We ran MACE-MPA-0 (machine-learned potential) on rhombohedral Ti₈PbSi₃N₄ (R3̄m) (remark: doubtful: the cell and its end members may not have kept one structure) and found that its ΔH_mix relative to Ti₂PbN (R3̄m) and Ti₂SiN (R3̄m) is 26.39 meV per atom.